DFT-r2SCAN gives the (110) surface of BaSnS3 [Pnma] a surface energy γ of 0.42 J m-2.
DFT-r2SCAN predicts that a (10-12)-oriented surface of Ca3Mg2Cu2As4 [P-3m1, No. 164] has a surface energy γ of 0.78 J m-2.
r2SCAN+rVV10 predicts that a (401)-oriented surface of PdSiS3 [C2/m, No. 12] has a surface energy γ of 0.18 J m-2.
DFT-r2SCAN gives a (010)-oriented surface of Sr2YIrO6 [P21/c, No. 14] a surface energy γ of 1.38 J m-2.
r2SCAN+rVV10 gives the (010) surface of Cs4Cd2GeSiTe8 [Cc] a surface energy γ of 0.36 J m-2.
r2SCAN+rVV10 predicts that a (114)-oriented surface of AgCuHgSnTe4 [I-4, No. 82] has a surface energy γ of 0.46 J m-2.
DFT-r2SCAN predicts that a (001)-oriented surface of Ba2Sr3P3H [C2/m, No. 12] (remark: may be polar) has a surface energy γ of 0.75 J m-2.
DFT-r2SCAN predicts that a (100)-oriented surface of Sc4Sb4SeS11 [P1, No. 1] has a surface energy γ of 0.43 J m-2.